According to DD-RSH-CAM with spin-orbit coupling, ZnLa₂O₄ (Pnma) has a theoretical bandgap difference (lowest direct − fundamental, DD-RSH-CAM) of 0.03 eV.